Calculated properties

1. surface reaction CH3C(O)CCHC(CCH)CH(CH)CH2(ads) + O(ads) → CH3C(O)CCHC(CCH)CH(C)CH2(ads) + OH(ads) on Ru(10-15): harmonic transition-state theory on optB88-vdW//rev-vdW-DF2 (remark: the same calculation in rev-vdW-DF2 missed its lab check on barriers) log10 of the forward rate constant in s⁻¹ at 200 °C, per site at unit coverages -1.7, log10 of the forward rate constant in s⁻¹ at 300 °C, per site at unit coverages 1.0, log10 of the forward rate constant in s⁻¹ at 400 °C, per site at unit coverages 2.8, log₁₀(k_−1/s⁻¹), reverse step, per site with θ = 1 for each reacting adsorbate, T = 300 °C 3.5